Computed values

We ran r2SCAN on r2SCAN+rVV10 geometries on a surface Rh atom (bonded to 9 Rh, and to N of the adsorbate; 0.1 Å above the adsorbate-free surface's top heavy atom) beside intact adsorbed tBuNH2 on clean Rh(111) surface (adsorbate coverage of 1.01 per nm²) and found that its Rh Bader charge (ground state) is 0.10 e and its net Bader charge of the core-ionized rhodium atom, core-hole charge included is -0.02 e.
When an extra Rh atom in amorphous Si2N2O (charge 0, mean over cells' lowest sites) is calculated with r²SCAN (remark: a learned potential made the glass; the guest binds to a flaw of the glass in some cells), the Bader effective charge of Rh, positive for electron loss is -0.11 e and the total spin moment M_tot is 1 μB.